Simulation summary

Formula; Space group; Theory; Remark; net magnetization [Bohr magnetons per atom]
AlPO₄; #9; r2SCAN meta-GGA; -; 0.00
superfluorous phase B (Mg₁₀Si₃O₁₄F₄); -; r2SCAN meta-GGA; -; 0.00
Li₃Mn₄CuP₄; #49; r2SCAN meta-GGA; -; 0.00
TiSb2; I4/mcm; r2SCAN+D4; -; 0.00
Sc(IO3)(SeO4); P1; r2SCAN meta-GGA; -; 0.00
VMo; #221; r2SCAN meta-GGA; -; 0.00
SrCu3; Cmcm; r2SCAN meta-GGA; -; 0.00
Mn₄Ir₂Si; #47; r2SCAN meta-GGA; -; 0.00
V₃Rh₅; #55; r2SCAN meta-GGA; the magnetic order is undecided; 0.24
Hf3O4H4; P2/c; r2SCAN meta-GGA; -; 0.00
P₂O₃F₄; #15; r2SCAN meta-GGA; -; 0.00
RuTcO₄; #4; r2SCAN meta-GGA; -; 0.00